Within RPBE + transition-state theory with r2SCAN vibrations, Ni5Al3 (space group Cmmm) (0.2 at.% excess Al, with the a axis shorter than b) (remark: the same calculation in r2SCAN missed its lab check on diffusion in compounds; a lower path may exist) is found to have a Arrhenius activation energy at 300 °C of the net-transport (not tracer) diffusivity of Al (along b) of 2.71 eV, a log10 of the net-transport (not tracer) diffusivity of Al in cm²/s at 100 °C (along b) of -39.7, a log10 of the net-transport (not tracer) diffusivity of Al in cm²/s at 300 °C (along b) of -26.9 and a log10 of the net-transport (not tracer) diffusivity of Al in cm²/s at 400 °C (along b) of -23.4.